{"formula": "fluorite-type platinum dialuminide", "case": "under uniaxial strain of +2.4% in the [111] direction", "xc": "rev-vdW-DF2", "lowest optical-branch frequency at the BZ center (negative for an imaginary mode) [cm-1]": 220.7}
{"formula": "HfZrMoCo", "sg": "P4mm", "case": "on the lattice of HfZrMoRh", "xc": "MACE-MPA-0 (machine-learned potential)", "lowest optical-branch frequency at the BZ center (negative for an imaginary mode) [cm-1]": 77.84}
{"formula": "rhombohedral bismuth(III) telluride", "case": "3 GPa", "xc": "r²SCAN+D3(BJ)", "lowest optical-branch frequency at the BZ center (negative for an imaginary mode) [cm-1]": 44.60, "mean κ_lat (T = 300 K) [W/(m K)]": 2.735, "κL (⊥ c, 300 K) [W/(m K)]": 3.063, "κph ∥ c at 300 K [W/(m K)]": 2.080, "Tr(κL)/3 at 300 K with zero isotopic mass variance [W/(m K)]": 2.763, "experiment": "Bi2Te3 (R-3m): thermal conductivity = 1.98 W/(m K) (total, p-type); Bi2Te3 (R-3m) at ambient pressure: thermal conductivity = 1.5 W/(m K) (in the basal plane, 300 K, lattice part); Bi2Te3 (rhombohedral, R-3m) at ambient pressure: thermal conductivity = 0.7 W/(m K) (along c, approximate value)"}
{"formula": "Mg3Zn2Se2Te3", "sg": "R3m", "case": "+3% biaxial strain in the (10-10) plane, other dimensions held", "xc": "r²SCAN", "lowest optical-branch frequency at the BZ center (negative for an imaginary mode) [cm-1]": 30.89}